Simulation summary

formula, symmetry, case, functional, remark, result
SnPdS3, C2/m, holes, r2SCAN + spin-orbit coupling, "The undoped crystal's own electrons and holes change the coefficient by 10 μV/K or more up to 10¹⁸ per cm³ at 900 K, and the second set's often at heavier doping and lower temperature too. Those values hang on the gap, and on giving electrons and holes the same relaxation time. r2SCAN usually makes a gap too narrow. HSE06 gives these bands a gap of 1.97 eV", "S (900 K, doping 1e+18 cm⁻³) 622 μV/K; S (900 K, doping 1e+19 cm⁻³) 486 μV/K; S (900 K, doping 1e+20 cm⁻³) 292 μV/K; S (900 K, doping 1e+21 cm⁻³) 129 μV/K"
Cs3N4H12F3, I-43d, electrons, HSE06 + spin-orbit coupling, -, "S (900 K, doping 1e+18 cm⁻³) -531 μV/K; S (900 K, doping 1e+19 cm⁻³) -334 μV/K; S (900 K, doping 1e+20 cm⁻³) -153 μV/K"
Mg2Ca2GeSi, P4mm, holes, r2SCAN + spin-orbit coupling, "The undoped crystal's own electrons and holes change the coefficient by 10 μV/K or more up to 10¹⁸ per cm³ at 300 K, up to 10¹⁹ at 600 K and up to 10²⁰ at 900 K, and the second set's often at heavier doping and lower temperature too. Those values hang on the gap, and on giving electrons and holes the same relaxation time. r2SCAN usually makes a gap too narrow. HSE06 gives these bands a gap of 0.45 eV", "S (900 K, doping 1e+18 cm⁻³) 51 μV/K; S (900 K, doping 1e+19 cm⁻³) 84 μV/K; S (900 K, doping 1e+20 cm⁻³) 218 μV/K; S (900 K, doping 1e+21 cm⁻³) 93 μV/K"
AlCd2AgTe4, I-42m, electrons, HSE06 + spin-orbit coupling, -, "S (900 K, doping 1e+18 cm⁻³) -377 μV/K; S (900 K, doping 1e+19 cm⁻³) -192 μV/K; S (900 K, doping 1e+20 cm⁻³) -77 μV/K"
LaZr3F15, R3m, holes, r2SCAN + spin-orbit coupling, "The holes are so heavy that they may hop rather than move in bands, which the calculation assumes", "S (900 K, doping 1e+18 cm⁻³) 846 μV/K; S (900 K, doping 1e+19 cm⁻³) 648 μV/K; S (900 K, doping 1e+20 cm⁻³) 450 μV/K; S (900 K, doping 1e+21 cm⁻³) 252 μV/K"
LaOS, Cmce, electrons, r2SCAN + spin-orbit coupling, -, "S (900 K, doping 1e+18 cm⁻³) -795 μV/K; S (900 K, doping 1e+19 cm⁻³) -596 μV/K; S (900 K, doping 1e+20 cm⁻³) -398 μV/K; S (900 K, doping 1e+21 cm⁻³) -198 μV/K"
AlSrB3O7, Cmme, holes, HSE06 + spin-orbit coupling, -, "S (900 K, doping 1e+18 cm⁻³) 816 μV/K; S (900 K, doping 1e+19 cm⁻³) 618 μV/K; S (900 K, doping 1e+20 cm⁻³) 420 μV/K; S (900 K, doping 1e+21 cm⁻³) 226 μV/K"
GaIn7P8, F-43m, electrons, HSE06 + spin-orbit coupling, -, "S (900 K, doping 1e+18 cm⁻³) -356 μV/K; S (900 K, doping 1e+19 cm⁻³) -176 μV/K; S (900 K, doping 1e+20 cm⁻³) -75 μV/K"
AuLa2As2O, C2/m, electrons, HSE06 + spin-orbit coupling, -, "S (900 K, doping 1e+18 cm⁻³) -22 μV/K; S (900 K, doping 1e+19 cm⁻³) -104 μV/K; S (900 K, doping 1e+20 cm⁻³) -224 μV/K; S (900 K, doping 1e+21 cm⁻³) -86 μV/K"
Cu3AsO4, P-43m, holes, HSE06 + spin-orbit coupling, -, "S (900 K, doping 1e+18 cm⁻³) -178 μV/K; S (900 K, doping 1e+19 cm⁻³) -164 μV/K; S (900 K, doping 1e+20 cm⁻³) 138 μV/K; S (900 K, doping 1e+21 cm⁻³) 234 μV/K"
ScRhTe, F-43m, holes, HSE06 + spin-orbit coupling, -, "S (900 K, doping 1e+18 cm⁻³) 499 μV/K; S (900 K, doping 1e+19 cm⁻³) 371 μV/K; S (900 K, doping 1e+20 cm⁻³) 194 μV/K; S (900 K, doping 1e+21 cm⁻³) 81 μV/K"
RhCuS2, R-3m, electrons, r2SCAN + spin-orbit coupling, "The undoped crystal's own electrons and holes change the coefficient by 10 μV/K or more up to 10¹⁹ per cm³ at 900 K, and the second set's often at heavier doping and lower temperature too. Those values hang on the gap, and on giving electrons and holes the same relaxation time. r2SCAN usually makes a gap too narrow. HSE06 gives these bands a gap of 1.65 eV", "S (900 K, doping 1e+18 cm⁻³) -402 μV/K; S (900 K, doping 1e+19 cm⁻³) -464 μV/K; S (900 K, doping 1e+20 cm⁻³) -286 μV/K; S (900 K, doping 1e+21 cm⁻³) -129 μV/K"